Simulation summary

We ran optB88-vdW//r2SCAN+rVV10 on the reaction Ru(tmm)(CO)2* + H2 → RuH(CO)2(tmm·H)* (and then RuC6H8O2 leaves to the gas) on amorphous Si3N4 with 4.3 NH2 and 4.3 NH per nm², carrying the product of Ru(tmm)(CO)3 → Ru(tmm)(CO)2* + CO (1.16 nm² supercell) (remark: not checked against measurements; its edge-sharing tetrahedra may be unusually reactive; one patch of a glass that a learned potential made; the slab has a lower form) and found that its energy barrier with respect to the adsorbed state is 0.95 eV, its apparent activation energy relative to the separated reactants is 0.83 eV, its adsorbed-product state energy with respect to the isolated reactants (with annealing of the surface) is -0.18 eV, its energy of the separated products relative to the separated reactants, with surface annealing is 0.54 eV and its byproduct desorption energy, E_des is 0.72 eV.

When gaseous HfH4 (name: hafnium tetrahydride) is calculated with binary-encounter-Bethe (BEB) theory on Hartree-Fock orbitals with an ωB97M-V threshold (remark: not checked against measurements; Hartree-Fock's electronic state may differ from DFT's), the total electron ionization (EI) cross-section maximum is 6.94 Å² and the electron energy at the peak of the ionisation cross section is 58 eV.

We ran r2SCAN ΔSCF on a Zn atom (neighbours O at 1.87, 1.96 and 2.06 Å; H at 1.65 Å; nearest metal Ga at 2.76 Å; 1.65 Å from the defect) at an O vacancy holding one H (charge +1; as H on metal; the missing O was bonded to 2 In and 2 Zn; nearest metals Zn at 1.7 Å, In at 2.3 Å, Zn at 2.4 Å, In at 2.8 Å and Zn at 4.3 Å) in underdense amorphous InGaZnO4 of density 5.24 g/cm³ (remark: not checked against measurements; a learned potential made the glass; includes a lasting rearrangement of the glass; without the cell's charged background, about 0.2 eV higher per unit of positive charge) and found that its Zn 2p core-level binding energy shift relative to the Zn average in the defect-free film is 0.46 eV.

When the reaction aniline → NHPh* + H* (by N-H scission, opening one of the surface's Si-Si bonds) on dimerized Si(100)-(2×1) surface saturated with one H atom per dimer atom (1.18 nm² supercell) is calculated with ωB97M-V//r2SCAN+rVV10 (remark: not checked against measurements), the reaction energy before product desorption, relative to the separated reactants is -0.77 eV.